Calculated properties

DFT (PBEsol) predicts that IrNiP in P4/nmm has a volume of 12 Å3/atom. r2SCAN meta-GGA gives PbNiC2O6 in R-3m (at 5 GPa) (remark: doubtful) an electron band mass of 1.72 m_e. r2SCAN+rVV10 predicts that NbCoSe2 in P-4m2 (biaxial ε∥ = +2.4%, (001) plane) has a density of states within about 0.2 eV of the Fermi energy of 0.514 states/eV per atom, a Fermi velocity averaged over the Fermi surface of 2.421 10⁵ m/s, a spin polarization ratio near the Fermi energy of 15.04 %, a maximum local spin moment of 1.453 Bohr magnetons, an orbital magnetic moment μL of the most magnetic species of 0.050 Bohr magnetons and an E_strain of 10.27 meV atom⁻¹. HSE06 hybrid DFT gives BaRu2GeP in I4mm a compression modulus of 77 GPa.